First-principles data

HfPtO4 (Cmmm) by DFT-HSE06 (remark: doubtful: it includes the strain energy of another functional's geometry) -> ΔHf -2.11 eV per atom
Mo2V2C3 (R3m) by DFT-r2SCAN -> ΔHf -0.35 eV per atom